rVV10 run on LiHgBr3 in C2/m, monoclinic, +1% biaxial strain in (001), no Poisson relaxation (remark: without LO-TO splitting) finished: highest-frequency Γ mode without LO–TO splitting = 269 1/cm
MACE-MPA-0 (machine-learned potential) run on In4Ni4BiSb3 in P-43m finished: formation energy from the elements = -0.13 eV per atom
DFT-r2SCAN run on CdTi2Mo in P4/mmm, tetragonal, at the lattice parameters of MgTi2Mo finished: DOS near EF (about ±0.2 eV) = 0.925 states/eV per atom, mean Fermi velocity ⟨vF⟩ = 2.926 10⁵ m/s, orientationally averaged unscreened plasma frequency = 3.833 eV, intraband plasma energy for polarisation parallel to the basal plane = 3.833 eV, product of resistivity and electron mean free path, averaged over directions = 11.57 10⁻¹⁶ Ω m², product of resistivity and electron mean free path in the ab plane = 11.30 10⁻¹⁶ Ω m²
DFT-r2SCAN run on MgBeSe2 in I-42d, tetragonal finished: formation energy from the elements = -1.16 eV per atom